cubic NbRuCoGa in F$\bar{4}$3m, No. 216 was studied in DFT-PBEsol, where its V/N equals 13.7 Å³ per atom.